First-principles data

At the DFT-r2SCAN level, Pd5Cu4(110) surface [No. 139] (11.4 Å slab) shows a work function Φ of 4.94 eV.
At the DFT-r2SCAN level, neutral V_Te (site 3 of 6) in Sc2Te3 [No. 2] (Sc-rich limit, 40-atom supercell) shows a defect formation enthalpy ΔHf of 0.95 eV.